Calculated properties

We ran HSE06 on r2SCAN geometries on interstitial B at the 90° Shockley partial in Si [Fd-3m] (Burgers vector 1/6⟨112⟩, line along ⟨110⟩, glide plane (111), core structure: glide set, with the double-period reconstruction, one defect per 15.4 Å of line) (remark: the same calculation in r2SCAN missed its lab check; the core shifts or is rebuilt, so it depends on the defects' spacing) and found that its binding energy to the dislocation (positive if they attract, Fermi level at mid-gap, charge 0 at the core and +1 in the bulk) is 1.94 eV and its binding energy to the dislocation (positive if they attract, charge -1) is 2.39 eV.